Calculated properties

When the (100) face of PbSn4S5 (I4, #79) (18.3-Å-thick slab) is calculated with r²SCAN, the electron affinity is 3.34 eV.
We ran GGA-PBEsol on the (11-20) face of CaIn2 (P63/mmc, #194) (9.7-Å-thick slab) and found that its surface energy is 0.88 J/m².
We ran SevenNet-0 (machine-learned potential) on a neutral Sb monovacancy (V_Sb) in NpSbSe (P4/nmm, #129) (vs. pure elements, 24 atoms/cell) and found that its defect formation energy is 0.52 eV.
We ran r²SCAN on N at the O position (N_O) (site 3 of 3) in Mg3Pb3P2TeO14 (P321, #150) (1 out of 28) (remark: doubtful) and found that its computed widest gap near the Fermi level is 2.178 eV. Experiment gives undoped Mg3Pb3P2TeO14 (trigonal, P321) a band gap of 4.96 eV.
We ran rev-vdW-DF2 on Ta at the Se position (Ta_Se) (site 1 of 2) in 3R-GaSe (25% Ta doping) and found that its mean distance from the doped site to its 3 nearest neighbours is 2.613 Å and its change in volume per atom is -12.26 %.
When Ta at the Nb position (Ta_Nb) in Sr3Nb2O7 (I4/mmm, #139) (1 out of 4) is calculated with r²SCAN, the substitution energy is -0.26 eV.
When the (11-20) surface of Si3CGe2 (P3m1) (7.3 Å film) is calculated with GGA-PBEsol, the computed band gap is 0.00 eV.
When the (100) face of Ti2Nb3Ru5 (C2/m, #12) (12.9-Å-thick slab) is calculated with r²SCAN, the work function is 4.07 eV.